DFT results

one-shot HSE06 on r²SCAN+rVV10 orbitals and geometries gives a slab model of the antipolar orthorhombic Pbca Hf₀.₅Zr₀.₅O₂ (100) surface (free-standing, 6 cation layers) (indices based on a 10.0 × 5.2 × 5.1 Å unit cell, alternating Hf/Zr layers, 2 NH substituted for O per 27 Å² on each side) (remark: not checked against measurements; sensitive to the arrangement of H) a change in ionisation energy from the bare film (from the bulk band edge, mean of both faces) of -1.54 eV.
one-shot HSE06 on r²SCAN+rVV10 orbitals and geometries predicts that a T-phase (P42/nmc) ZrO₂ (112) film with 8 layers of metal ions and vacuum on both sides (indices for (a, b, c) = (3.6, 3.6, 5.2) Å, substitutional NH on O sites, 3 per 37 Å² on each side) (remark: not checked against measurements; sensitive to the arrangement of H) has a change in ionisation energy from the bare film (from the bulk band edge, mean of both faces) of -0.68 eV.
one-shot HSE06 on r²SCAN+rVV10 orbitals and geometries gives an unsupported 8-cation-layer (110) slab cleaved from ferroelectric o-HfO₂ (Pca21) (polar axis along c, 5 H₂O adsorbed on each surface per 36 Å² cell) (remark: not checked against measurements; some molecules are loosely bound and turn easily; sensitive to the arrangement of H) a change in ionisation energy from the bare film (from the bulk band edge, mean of both faces) of -0.41 eV.
one-shot HSE06 on r²SCAN+rVV10 orbitals and geometries predicts that a free-standing (001) film of 6 cation layers cut from β (C2/m) Ga2O3 (indexed on a 12.2 × 3.0 × 5.8 Å cell, 2×1 cell, with 2 NH3 taken up on each face per 37 Å² cell) (remark: not checked against measurements; sensitive to the arrangement of H) has a change in ionisation energy from the bare film (from the bulk band edge, mean of both faces) of -3.36 eV.
one-shot HSE06 on r²SCAN+rVV10 orbitals and geometries gives a freestanding (112̄0)-oriented film of wurtzite GaN (P63mc, 10 cation layers thick) (NH₃ uptake: 1 per 29 Å² per face) (remark: not checked against measurements; sensitive to the arrangement of H) a change in ionisation energy from the bare film (from the bulk band edge, mean of both faces) of -0.64 eV.
one-shot HSE06 on r²SCAN+rVV10 orbitals and geometries predicts that an unsupported 8-cation-layer slab model of the (0001) surface of α-Al₂O₃ (corundum, R3̄c) (HCl adsorbed on both surfaces at 1 per 20 Å² each, indexed to lattice parameters 4.8, 4.8 and 13.0 Å) (remark: not checked against measurements; sensitive to the arrangement of H) has a change in ionisation energy from the bare film (from the bulk band edge, mean of both faces) of 2.56 eV.
one-shot HSE06 on r²SCAN+rVV10 orbitals and geometries gives a freestanding MgO thin film with (110) surfaces and 10 cation layers derived from the Fm-3m rocksalt structure (2×2 surface unit cell, area 50 Å², H₂O adsorbed on both sides, 5 on each) (remark: not checked against measurements; some molecules are loosely bound and turn easily; sensitive to the arrangement of H) a change in ionisation energy from the bare film (from the bulk band edge, mean of both faces) of 0.90 eV.
one-shot HSE06 on r²SCAN+rVV10 orbitals and geometries gives a free-standing (001) film of 6 cation layers cut from brookite (Pbca) TiO2 (indexed on a 9.2 × 5.4 × 5.1 Å cell, with 2 × (O replaced by NH) on each face per 50 Å² cell) (remark: not checked against measurements; sensitive to the arrangement of H) a change in ionisation energy from the bare film (from the bulk band edge, mean of both faces) of -0.72 eV.
one-shot HSE06 on r²SCAN+rVV10 orbitals and geometries predicts that a free-standing (110) film of 10 cation layers cut from zinc blende (F-43m) AlN (indices based on a 4.4 × 4.4 × 4.4 Å unit cell, 2×2 supercell, coverage of 3 HF per 54 Å² on each side) (remark: not checked against measurements; sensitive to the arrangement of H) has a change in ionisation energy from the bare film (from the bulk band edge, mean of both faces) of 1.56 eV.